DFT results

The (100) surface of MoB2O6 in C2 was studied in r2SCAN, where its E_surf equals 0.1 J/m^2.

Within r2SCAN, a (211) slab of BeNiMn₂ in P4/nmm is found to have an E_surf of 2.3 J/m^2.

Within r2SCAN, a (100) slab of GeSiB₂As₄O₁₃ in P1 is found to have an E_surf of 0.5 J/m^2.

A (1-11) slab of GaMn₃Ba₂GeAs₃ in P1 was studied in r2SCAN, where its E_surf equals 0.6 J/m^2.

Within r2SCAN, the (001) surface of AlTi4N5 in I4/mmm is found to have an E_surf of 1.5 J/m^2.

A (10-17) slab of SrBa₄O₄ in R-3m was studied in r2SCAN, where its E_surf equals 0.3 J/m^2.

A (0001) slab of Ta₇Ti₅C₈ in R3m was studied in r2SCAN, where its E_surf equals 3.0 J/m^2.

A (111) slab of Ga₈Sr₄Ge₁₅ in I-42m was studied in r2SCAN+rVV10 (remark: may be polar), where its E_surf equals 1.0 J/m^2.

The (10-13) surface of GaSe in P-6m2 was studied in r2SCAN+rVV10 (remark: may be polar), where its E_surf equals 0.8 J/m^2.

Within r2SCAN, the (100) surface of Ca2Ta2O7 in Imma is found to have an E_surf of 1.5 J/m^2.

Within r2SCAN, the (110) surface of MgAl2Ti3O10 in Cm is found to have an E_surf of 1.0 J/m^2.

A (140) slab of SnCdO₃ in Pnma was studied in r2SCAN, where its E_surf equals 1.4 J/m^2.

Within r2SCAN, a (10-12) slab of ThGa₂BeN₄ in P3₁21 (remark: may be polar) is found to have an E_surf of 1.6 J/m^2.

A (101) slab of AsSF in P2₁2₁2₁ was studied in r2SCAN+rVV10, where its E_surf equals 0.2 J/m^2.

A (10-11) slab of LiCrTe₂O₆ in P3 was studied in r2SCAN+U (remark: may be polar), where its E_surf equals 0.8 J/m^2.

Within r2SCAN+D4, the (01-12) surface of hexagonal Sb2Te in P-3m1 is found to have an E_surf of 0.4 J/m^2.

Within r2SCAN+rVV10, a (11-1) slab of Nb₃TiAg₈Sr₃O₁₃ in C2 is found to have an E_surf of 1.2 J/m^2.

A (10-12) slab of ZrMg₂S₃ in P-3m1 was studied in r2SCAN+rVV10, where its E_surf equals 0.6 J/m^2.

A (101) slab of Al₃Sr₂ in Fdd2 was studied in r2SCAN, where its E_surf equals 0.7 J/m^2.

Within r2SCAN, the (10-14) surface of Zn4In3AlP4Te4 in R3m (another cut) is found to have an E_surf of 0.5 J/m^2.

Within r2SCAN, a (10-13) slab of ZrSc₄P₅ in P6₃/mmc is found to have an E_surf of 1.5 J/m^2.

Within r2SCAN, the (0001) surface of NiCuSi in P63/mmc (no spin) is found to have an E_surf of 1.2 J/m^2.

Within r2SCAN, a (001) slab of Ta₂Sc₂SrBa₃O₁₂ in P4₂/mcm is found to have an E_surf of 1.2 J/m^2.

A (110) slab of orthorhombic BeSiN₂ was studied in r2SCAN+rVV10 (remark: may be polar), where its E_surf equals 3.0 J/m^2.